{"compound": "pristine Si(001)(2×1)", "system": "band of the symmetric B-H stretch of BH2 bonded to two Ge (one mode per cell) at the reacting site after the step BH3(g) → BH2* + H* (at the two atoms of one dimer (bare Ge and bare Ge)), computational cell 2.4 nm² in area", "method": "r2SCAN+rVV10", "remark": "the product may have lower forms", "harmonic wavenumber [cm-1]": 2514, "anharmonic wavenumber (Morse estimate) [cm-1]": 2411, "harmonic wavenumber with D in place of H [cm-1]": 1815}
{"compound": "wurtzite GaN", "system": "complex formed by a gallium vacancy and a fluorine interstitial defect (V_Ga–F_i), charge -2, Cs symmetry, local vibrational mode: the only one, mainly a stretch of N-F", "method": "HSE06 at r2SCAN's lattice", "harmonic wavenumber [cm-1]": 977}
{"compound": "beta-Ga2O3", "space_group": "C2/m", "system": "carbon interstitial defect (C_i), charge +2, C1 symmetry, local vibrational mode: the highest of 3, mainly a stretch of O-C", "method": "PBEsol at r2SCAN's lattice", "remark": "its lab check passed, but had no case like this", "harmonic wavenumber [cm-1]": 1461}
{"compound": "α-Al2O3(0001) (hydroxylated, bridging OH: 15.3 nm⁻²)", "system": "band of the O-H stretch of hydrogen-bonded OH bonded to two Al (2 modes per cell) at the reacting site before the step O-H* + HfCl4 → O-HfCl3* + HCl, computational cell 1.4 nm² in area", "method": "DFT-PBEsol", "remark": "such values missed their lab check in r2SCAN+rVV10", "harmonic wavenumber (intensity-weighted mean) [cm-1]": 3402}
{"compound": "monoclinic HfO2", "system": "complex formed by substitutional silicon on the hafnium site and an oxygen vacancy (Si_Hf–V_O), charge +2, at a 3-fold site of O and a 4-fold site of O, C1 symmetry, local vibrational mode: the 2nd highest of 2", "method": "DFT-r2SCAN", "remark": "its lab check passed, but had no case like this; may lie within the host's longitudinal optical band", "harmonic wavenumber [cm-1]": 842, "harmonic wavenumber (³⁰Si in place of ²⁸Si at the defect's Si) [cm-1]": 834}
{"compound": "beta-Si3N4", "space_group": "P63/m", "system": "complex formed by substitutional boron on the silicon site and a hydrogen interstitial defect (B_Si–H_i), charge 0, C1 symmetry, local vibrational mode: the 2nd highest of 4, a bend or wag of H across its bond to N", "method": "DFT-r2SCAN", "harmonic wavenumber [cm-1]": 1225, "harmonic wavenumber (¹⁰B in place of ¹¹B at the defect's B) [cm-1]": 1229, "harmonic wavenumber (¹⁵N in place of ¹⁴N at an N 1.01 Å from the defect's H) [cm-1]": 1218}
{"compound": "(101)-oriented alpha-cristobalite SiO2 with 4.9 surface NH2 sites per nm²", "system": "band of the antisymmetric N-H stretch of NH2 bonded to Hf and Si (one mode per cell) at the reacting site after the step N-H* + HfCl4 → N-HfCl3* + HCl, computational cell 1.6 nm² in area", "method": "rev-vdW-DF2", "remark": "such values missed their lab check in r2SCAN+rVV10; one of several forms of this termination; the product may have lower forms", "harmonic wavenumber [cm-1]": 3371}
{"compound": "4H-SiC(0001):OH (1 OH per top Si)", "system": "band of the bend of OH bonded to Si (3 modes per cell) at the reacting site before the step O-H* + SiMe3(NMe2) → O-SiMe3* + HNMe2, computational cell 1.0 nm² in area", "method": "r2SCAN+rVV10", "remark": "an idealized termination", "harmonic wavenumber (intensity-weighted mean) [cm-1]": 1020, "harmonic wavenumber with D in place of H [cm-1]": 759}
{"compound": "monoclinic ZrO2", "space_group": "P21/c", "system": "nitrogen interstitial defect (N_i), charge +3, C1 symmetry, local vibrational mode: the highest of 3, mainly a stretch of O-N", "method": "RPBE at r2SCAN's lattice", "remark": "its lab check passed, but had no case like this", "harmonic wavenumber [cm-1]": 1236}